{"formula": "monoclinic In4 N1 P3", "sg": "Cm", "xc": "r²SCAN", "mean distance from the N site to its 4 nearest neighbours [Å]": 2.274}